compound, theory, remark, KG electrical resistivity at 300 K [μΩ·cm]
"melt-quenched amorphous zirconium-silicon-boron (79 at.% Zr, 8 at.% Si and 13 at.% B)", DFT (r2SCAN), a learned potential made the glass, 179